Calculated properties

Mg3Ru (I4/mmm), neutral Ru vacancy, 32-atom cell, Ru-rich by DFT (LDA) (remark: doubtful: it includes the strain energy of another functional's geometry) -> defect formation enthalpy ΔH_f 0.08 eV
Ti4SnTe8 (R-3m), neutral C interstitial, 26-atom cell, from the pure elements by DFT (LDA) (remark: doubtful: it includes the strain energy of another functional's geometry) -> defect formation enthalpy ΔH_f 1.39 eV
cubic Ni7Al (Fm-3m), neutral V_Ni (next to 12 Ni), 32-atom supercell, Al-rich conditions by PET-OMat-S (machine-learned potential) -> defect formation enthalpy ΔH_f 1.64 eV
tetragonal La2Y4Sn3O2 (I4/mmm), neutral Y_Sn (9-fold site), 33-atom cell, μ_i = μ_i(pure element) by r²SCAN+D3(BJ)-ATM -> defect formation enthalpy ΔH_f 3.94 eV
tetragonal Ba2GeBi5 (I4mm), neutral V_Bi (5-fold site), 32-atom cell, μ_i = μ_i(pure element) by DFT-HSE06 (remark: doubtful: it includes the strain energy of another functional's geometry) -> defect formation enthalpy ΔH_f 0.42 eV
triclinic In2GaAlO6 (P1), neutral V_O (next to 2 Al and 1 In), 30-atom cell, μ_i = μ_i(pure element) by DFT-PBEsol -> defect formation enthalpy ΔH_f 3.58 eV
hexagonal MgCr6P4 (P-6m2), neutral V_P (9-fold site), 33-atom cell, μ_i = μ_i(pure element) by DFT (LDA) (remark: doubtful: it includes the strain energy of another functional's geometry) -> defect formation enthalpy ΔH_f 3.75 eV
WMnFe4 (F-43m), neutral W vacancy, 24-atom cell, from the pure elements by SevenNet-0 (machine-learned potential) -> defect formation enthalpy ΔH_f 2.92 eV
tetragonal CaPdRuGe2 (I-4m2), neutral V_Ca, 25-atom cell, μ_i = μ_i(pure element) by DFT-HSE06 (remark: doubtful: it includes the strain energy of another functional's geometry) -> defect formation enthalpy ΔH_f 3.33 eV
monoclinic Y5S7 (C2/m), neutral S_i, 36-atom supercell, S-rich conditions by DFT (LDA) (remark: doubtful: it includes the strain energy of another functional's geometry) -> defect formation enthalpy ΔH_f -1.18 eV
orthorhombic Cs4H3Br (Pmmm), neutral V_Cs (site 1 of 3), 32-atom cell, μ_i = μ_i(pure element) by DFT-r2SCAN -> defect formation enthalpy ΔH_f 3.00 eV
rhombohedral Ca2IrRh3 (R-3m), neutral V_Ir, 24-atom cell, μ_i = μ_i(pure element) by revTPSS (remark: doubtful: it includes the strain energy of another functional's geometry) -> defect formation enthalpy ΔH_f 1.59 eV
triclinic In6Al2P5As3 (P1), neutral V_P (site 3 of 5), 32-atom cell, μ_i = μ_i(pure element) by DFT (LDA) (remark: doubtful: it includes the strain energy of another functional's geometry) -> defect formation enthalpy ΔH_f 2.58 eV
rhombohedral Ta2Ru3Si2 (R3m), neutral V_Si (11-fold site), 28-atom cell, μ_i = μ_i(pure element) by PET-OMat-S (machine-learned potential) -> defect formation enthalpy ΔH_f 3.64 eV
rhombohedral Cs3Ag3P2 (R-3m), neutral H_i, 32-atom cell, μ_i = μ_i(pure element) by DFT (LDA) (remark: doubtful: it includes the strain energy of another functional's geometry) -> defect formation enthalpy ΔH_f 0.62 eV
orthorhombic MgScTiS4 (Imma), neutral V_Mg, 28-atom cell, μ_i = μ_i(pure element) by DFT-HSE06 (remark: doubtful: it includes the strain energy of another functional's geometry) -> defect formation enthalpy ΔH_f 3.31 eV